CaW₂O₆ in No. 62 by HSE -> formation energy from the elements -2.31 eV per atom
LiNi₂Si in No. 225 by G₀W₀@r2SCAN -> inelastic lifetime τ of 2 eV electrons in the G0W0 approximation 5.2 fs, electron inelastic mean free path λ at 2 eV in the G0W0 approximation 5.1 nm, electron inelastic mean free path λ at 5 eV in the G0W0 approximation 1.9 nm, inelastic lifetime τ of 2 eV holes in the G0W0 approximation 4.0 fs, hot-hole inelastic mean free path λh at 2 eV from one-shot GW 0.7 nm
Cu₃FeS₄ in No. 121 by r²SCAN -> compression modulus 85 GPa
Zr3Co4Ge2Si2 in Immm by r²SCAN -> formation energy from the elements -0.72 eV per atom